{"formula": "Mg6SeS5", "sg": "C2/m", "xc": "G0W0 from r²SCAN (with r²SCAN's spin-orbit coupling added)", "calculated lowest direct G₀W₀ quasiparticle gap including SOC [eV]": 4.56, "calculated energy of the minimum direct gap above Eg in G₀W₀ with SO coupling [eV]": 0.15}
{"formula": "O3 Tb1 Ti1", "sg": "Pnma, No. 62", "xc": "DFT (r2SCAN)", "density [g/cc]": 7.31}
{"formula": "MgAl", "sg": "P4/mmm", "case": "(101) surface", "xc": "RPBE", "adsorption energy of atomic hydrogen at the GGA-RPBE level [eV]": -0.04}
{"formula": "Nb4 Sb4 Ta1", "sg": "I4/m, No. 87", "xc": "DFT (r2SCAN)", "bulk elastic modulus [GPa]": 102}